compound & space group & system & functional & calculated band gap [eV] & experiment \\
\hline
NbV$_2$(10-10) & P6$_3$/mmc, hexagonal & t$_{film}$ = 8.7 Å & r²SCAN & 0.0 & - \\
HfSnGe$_2$O$_8$(100) & Imm2, orthorhombic & t$_{film}$ = 9.8 Å & HISS & 3.6 & - \\
SnSe$_3$(100) & P2$_1$/m, monoclinic & t$_{film}$ = 11.2 Å & MS1 & 0.4 & - \\
Ti$_2$Rh$_4$NiPd & Cmmm, orthorhombic & - & r²SCAN & 0.0 & - \\
MgZn$_2$S$_3$ & Cmc2$_1$, orthorhombic & - & GW (G0W0@PBE) & 3.9 & - \\
Ti$_3$Co$_2$Al$_3$(10-10) & P-62m, hexagonal & t$_{film}$ = 11.6 Å & HSE06 & 0.0 & - \\
GaAl$_2$PSb$_2$ & Cm, monoclinic & - & HSEsol & 1.3 & - \\
Y$_3$AsS$_2$(100) & Immm, orthorhombic & t$_{film}$ = 7.9 Å & HSE06 & 0.0 & - \\
LiLa2TaO6 & R-3 & - & HISS+SOC & 6.5 & - \\
Cd$_4$Hf$_3$SnO$_{12}$ & P-1, triclinic & - & PBEsol & 2.1 & - \\
Ta$_2$AlO$_6$(001) & P4$_2$/mnm, tetragonal & t$_{film}$ = 8.9 Å & r²SCAN & 0.0 & - \\
InAlS$_3$ & Cmc2$_1$, orthorhombic & - & HISS & 3.6 & - \\
monoclinic ruthenium tetraphosphide(010) & - & t$_{film}$ = 4.7 Å & HSEsol & 1.0 & bulk RuP4 (r, CdP4 type, P21/c): band gap = 0.38 eV (powder, 300 to 500 K, thermal gap, twice the resistivity activation energy, resistivity vs temperature) \\
Hf$_3$TiPd$_2$ & P4mm, tetragonal & - & r²SCAN & 0.0 & - \\
B2NP & Pmc21 & (110) surface, 5.0 Å film & HSE12 & 3.5 & - \\
TaTiCu3Ga & Amm2 & - & r²SCAN & 0.0 & - \\